[r²SCAN] CsTl2AlF6 (space group R-3m): nearest-neighbour bond length d(Al–F) = 1.82 Å, nearest-neighbour bond length d(Tl–F) = 2.72 Å, nearest-neighbour bond length d(Cs–F) = 2.98 Å